Simulation summary

At the transition-state theory on optB88-vdW//r2SCAN+rVV10 level, tetrakis(dimethylamido)hafnium adsorbed on a full inhibitor layer of benzenethiol (bound by PhSH → C6H5S* + ½ H2; 1.9 per nm²), less one molecule per cell, on Ru(0001) (clean surface) (1.57 nm² supercell) (remark: not checked against measurements; the inhibitors move aside, over an unknown barrier; with estimated vibrations) shows a k_B T² d ln k_des/dT for molecular desorption at 250 °C of 2.31 eV, a log10[k_des,mol (s⁻¹)] at 150 °C of -4.0, a log10[k_des,mol (s⁻¹)] at 250 °C of 1.3 and a log10[k_des,mol (s⁻¹)] at 350 °C of 4.9.